Calculated properties

At the r²SCAN level, the (10-14) surface of CaVO2 (R-3m) shows an E_ad (intact H₂, r2SCAN) of -0.25 eV. At the r²SCAN level, the (010) surface of CdNiGe2O6 (C2/c) shows an E_ad (intact H₂, r2SCAN) of -0.16 eV. At the r²SCAN level, the (102) surface of tetragonal LaNiAsO (P4/nmm) shows an E_ad (intact H₂, r2SCAN) of -0.10 eV. According to r²SCAN, the (110) surface of half-Heusler ScRhTe has an E_ad (intact H₂, r2SCAN) of -0.18 eV.